Q: What does DFT (r2SCAN) give for a (100)-oriented surface of K3ZnH5 (I4/mcm) (K termination above 2 H, from the bulk band edges)?
A: The ionization potential is 3.86 eV.

Task: estimate the hybrid DFT (HSE06) result for a (111)-oriented surface of rubidium hexaiodoplatinate (Fm-3m) (RbI3 termination above Pt, from the bulk band edges).
Answer: ionization potential 5.95 eV

Q: What does r2SCAN+rVV10 give for a (001)-oriented surface of GaAlSb2 (P-4m2) (a half-occupied layer of Ga termination above Sb, from the bulk band edges)?
A: The ionization potential is 4.68 eV.

Q: What does hybrid DFT (HSE06) give for a (010)-oriented surface of Ca2HfS4 (Cmmm) (S termination above 2 Ca, from the bulk band edges)?
A: The ionization potential is 5.76 eV.

Q: What does DFT (r2SCAN) give for a (10-11)-oriented surface of SrIrTeO6 (P312) (2 O termination above Ir, from the bulk band edges)?
A: The ionization potential is 5.03 eV.

Q: What does r2SCAN+rVV10 give for a (10-1)-oriented surface of C6H12Ga4O18P6 (P-1) (a half-occupied layer of O termination above a half-occupied layer of H, a half-occupied layer of H, a half-occupied layer of O and CO, from the bulk band edges)?
A: The ionization potential is 8.96 eV.

Q: What does DFT (r2SCAN) give for a (010)-oriented surface of barium metaniobate (Pbam) (a half-occupied layer of Ba termination above O, from the bulk band edges)?
A: The ionization potential is 5.82 eV.

Q: What does DFT (r2SCAN) give for a (010)-oriented surface of strontium monofluorophosphate (P2_1/c) (O termination above O, from the bulk band edges)?
A: The ionization potential is 7.71 eV.

Task: estimate the hybrid DFT (HSE06) result for a (110)-oriented surface of B2 cesium iodide (CsI termination above CsI, from the bulk band edges).
Answer: ionization potential 5.81 eV
Experiment gives CsI (Pm-3m) an ionisation energy of 6.4 eV (photoemission threshold).

Task: estimate the hybrid DFT (HSE06) result for the (010) surface of Mg3HgS4 (Pmn21) (ending in MgHgS2 over Mg2S2, from the bulk band edges).
Answer: ionization potential 7.09 eV

Q: What does hybrid DFT (HSE06) give for the (111) surface of FeSi-type RuSi (P213) (ending in Ru over 3 Si, from the bulk band edges)?
A: The ionization potential is 4.95 eV.

Q: What does DFT (r2SCAN) give for the (100) surface of Gd2ZrO5 (Cmcm) (ending in Gd2ZrO5 over Gd2ZrO5, from the bulk band edges)?
A: The ionization potential is 5.56 eV.

Q: What does DFT (r2SCAN) give for a (102)-oriented surface of SrMgSbF (P4/nmm) (MgF termination above Sb, from the bulk band edges)?
A: The ionization potential is 4.01 eV.

Task: estimate the DFT (r2SCAN) result for a (001)-oriented surface of Sr6Si2O (P2_1/c) (a half-occupied layer of O termination above 2 Sr, from the bulk band edges).
Answer: ionization potential 2.63 eV

Task: estimate the DFT (r2SCAN) result for a (001)-oriented surface of AgZn2InS4 (I-42m) (a half-occupied layer of Zn termination above 2 S, from the bulk band edges).
Answer: ionization potential 5.68 eV

Task: estimate the DFT (r2SCAN) result for a (010)-oriented surface of Cu2HgSiSeS3 (Cm) (Cu termination above S, from the bulk band edges).
Answer: ionization potential 5.54 eV

Task: estimate the DFT (r2SCAN) result for a (11-20)-oriented surface of Na2Nb2(P2O7)3 (P6_3/m) (4 O termination above 2 O (out of P2O2), a half-occupied layer of O, 2 P (out of P2O2) and P4O, from the bulk band edges).
Answer: ionization potential 10.52 eV

Task: estimate the DFT (r2SCAN) result for the (001) surface of CrCoSi (Pnma) (ending in Cr over Si, from the bulk band edges).
Answer: ionization potential 4.31 eV

Q: What does DFT (r2SCAN) give for a (10-11)-oriented surface of Ba4IrO6 (R-3c) (O termination above 2 Ba, from the bulk band edges)?
A: The ionization potential is 1.82 eV.

Q: What does r2SCAN+U give for a (110)-oriented surface of Ba4CoNbO8 (Cmmm) (a half-occupied layer of Co termination above BaO, from the bulk band edges)?
A: The ionization potential is 3.98 eV.

Task: estimate the hybrid DFT (HSE06) result for a (33-1)-oriented surface of Mg2CdSe3 (Cc) (Mg2CdSe3 termination above Mg2CdSe3, from the bulk band edges).
Answer: ionization potential 6.70 eV

Q: What does hybrid DFT (HSE06) give for a (010)-oriented surface of Ba2MnO3 (C2/c) (a half-occupied layer of Mn4O2 termination above 2 O, from the bulk band edges)?
A: The ionization potential is 3.67 eV.

Q: What does hybrid DFT (HSE06) give for a (001)-oriented surface of Ca5Se4S (Immm) (a half-occupied layer of CaS termination above CaSe, from the bulk band edges)?
A: The ionization potential is 4.95 eV.

Task: estimate the hybrid DFT (HSE06) result for a (100)-oriented surface of perovskite NdTiO3 (2 O termination above Nd, from the bulk band edges) (remark: 4f levels left out).
Answer: ionization potential 3.68 eV

Q: What does DFT (r2SCAN) give for a (110)-oriented surface of barium dysprosium niobate (Fm-3m) (2 O termination above Ba2DyNbO2, from the bulk band edges) (remark: 4f levels left out)?
A: The ionization potential is 5.92 eV.

Task: estimate the r2SCAN+rVV10 result for the (010) surface of Mg2ZnTe3 (Cc) (ending in MgZnTe2 over MgTe, from the bulk band edges).
Answer: ionization potential 5.92 eV

Task: estimate the DFT (r2SCAN) result for a (011)-oriented surface of potassium amidosulfonate (Pbcm) (H termination above N, H (out of HO), O (out of HO), O, S, O and 2 K, from the bulk band edges).
Answer: ionization potential 6.34 eV

Task: estimate the hybrid DFT (HSE06) result for the (001) surface of BaCa(O2)2 (P-1) (ending in half a plane of O over Ba, from the bulk band edges).
Answer: ionization potential 4.21 eV

Task: estimate the hybrid DFT (HSE06) result for the (001) surface of Pb3SnTe4 (P4/mmm) (ending in PbTe over SnTe, from the bulk band edges).
Answer: ionization potential 4.08 eV

Task: estimate the DFT (r2SCAN) result for a (100)-oriented surface of Zn2Ge3O8 (P4_332) (a half-occupied layer of Zn termination above Ge3O8, 2 Zn, Ge3O8, 2 Zn, Ge3O8 and 2 Zn, from the bulk band edges).
Answer: ionization potential 7.96 eV

Task: estimate the r2SCAN+rVV10 result for a (10-1)-oriented surface of Ba2SiTe4 (P2_1/m) (Ba termination above Te, from the bulk band edges).
Answer: ionization potential 4.16 eV

Q: What does hybrid DFT (HSE06) give for a (201)-oriented surface of Sr2BN2Cl (Pnma) (Cl termination above Sr, from the bulk band edges)?
A: The ionization potential is 4.23 eV.